At the hybrid DFT (HSE06) level, NaLi2LaBi2 (space group C2/m) shows a calculated largest energy gap near the Fermi level of 0.447 eV and a calculated occupied-unoccupied gap of 0.447 eV.
According to r2SCAN+SOC, Pd substituting for Ag in AuAg2 (space group I4/mmm) (1 in 18) (remark: doubtful) has a ΔE_sub of -0.37 eV.
At the DFT-PBEsol level, the Rh_Ta× defect in TaRuRh2 (space group P4/mmm) (32-atom cell) shows a density of states N(E) averaged over approximately EF ± 0.4 eV of 0.856 states/eV per atom.
At the DFT-PBEsol level, Co substituting for Ni (site 1 of 2) in Ni2CuAl (space group I-4m2) (1 in 16) shows a lattice constant a of 3.563 Å, a unit-cell edge length c of 7.087 Å, an average distance from the dopant site to its 12 nearest neighbors of 2.510 Å and a ΔV_atom/V_atom of -0.067 %.
According to DFT (r2SCAN), Ta6Al7(10-11) (space group R-3m) (13.1 Å film) has an average nearest-neighbor distance of 2.640 Å, a slab thickness d between the centres of the outermost atoms of 12.74 Å and a shortest nearest-neighbor distance of 2.463 Å.
According to hybrid DFT (HSE06), the (10-11) surface of ilmenite-type ZnGeO3 (space group R-3) (8.2 Å film) has a surface energy per unit area of 1.37 J m-2.
At the revPBE0 level, the V_Al× defect (site 3 of 5) in InAl7N8 (space group Cm) (32-atom cell) (remark: doubtful: the moment doesn't fit the electron count, so bands are partly filled on this k-mesh) shows a calculated largest energy gap near the Fermi level of 1.692 eV, a calculated occupied-unoccupied gap of 0.000 eV, a net spin magnetization integrated over the cell of 1.5 Bohr magnetons and a maximum site-projected spin moment of 0.543 Bohr magnetons.
At the DFT (r2SCAN) level, the Cu_Mg defect in Mg2PdZn5 (space group I4/mmm) (1 in 8) (remark: doubtful: the k-mesh, or the interpolation on it, may be too coarse) shows a ΔE_sub of 0.09 eV.
At the DFT-PBEsol level, the Co_Ru defect in Mg2RuGa (space group P63/mmc) (1 in 8) shows a density of states N(E) averaged over approximately EF ± 0.4 eV of 0.557 states/eV per atom.
According to DFT (r2SCAN), Ti4W(001) (space group P21/m) (20.7 Å film) has a work function φ of 3.37 eV.
According to hybrid DFT (HSE06), Au7Ag5(010) (space group C2/m) (8.6 Å film) has a calculated energy gap of 0.00 eV.
At the vdW-DF2 level, Pd2CuAl(100) (space group I4/mmm) (8.0 Å film) shows a work function φ of 4.66 eV.